Computed values

Task: estimate the r2SCAN result for SrCu6Sb4 (space group P-6).
Answer: plasma frequency ωp 3.82 eV, square root of the mean-square Fermi velocity 5.22 ×10⁵ m/s, ρ0 × λ 19.1 ×10⁻¹⁶ Ω m², minimum plasma frequency 3.67 eV, highest plasma frequency ωp in any direction 4.11 eV and resistivity–mean free path product along the best axis 16.4 ×10⁻¹⁶ Ω m²